First-principles data

- Bi12 Fe1 O28 Ta3 in P1, No. 1, gap: HSE06, wavelength: 589, thickness: 500: DFT (r2SCAN) calculated Kane energy of the transition across the least direct gap 0.07 eV
- F48 Rh1 Sb7 Te16 in P1, No. 1: r2SCAN+rVV10 energy of formation -1.94 eV per atom